{"formula": "(110) As₃Ba surface", "sg": "P2₁/c", "case": "t_film = 9.9 Å", "xc": "r2SCAN+D3(BJ)-ATM", "surface energy [J/m2]": 0.5}
{"formula": "(100) CoMoNi₂ surface", "sg": "I4/mmm", "case": "t_film = 8.7 Å", "xc": "GGA-PBEsol", "surface energy [J/m2]": 3.1}
{"formula": "(110) AgPd₂Sb surface", "sg": "Fm3̄m", "case": "t_film = 9.1 Å", "xc": "r²SCAN", "surface energy [J/m2]": 0.8}
{"formula": "(101) AlRu₃Ta₂ surface", "sg": "P4/mmm", "case": "t_film = 11.8 Å", "xc": "HSE", "remark": "doubtful: it includes the strain energy of another functional's geometry", "surface energy [J/m2]": 3.0}
{"formula": "(010) MoV₃ surface", "sg": "Immm", "case": "t_film = 12.8 Å", "xc": "MACE-MPA-0 (machine-learned potential)", "surface energy [J/m2]": 2.6}
{"formula": "(110) Cu₂Ti₃ surface", "sg": "I4/mmm", "case": "t_film = 6.5 Å", "xc": "BEEF-vdW", "remark": "doubtful: it includes the strain energy of another functional's geometry", "surface energy [J/m2]": 1.8}
{"formula": "Mg2HgSe3", "sg": "Cc", "case": "(010) surface, 19.1 Å film", "xc": "r2SCAN+SOC", "remark": "doubtful: it includes the strain energy of another functional's geometry", "surface energy [J/m2]": 0.4}
{"formula": "(110) AsRhZr surface", "sg": "F4̄3m", "case": "t_film = 4.3 Å", "xc": "LDA", "remark": "doubtful: it includes the strain energy of another functional's geometry", "surface energy [J/m2]": 1.9}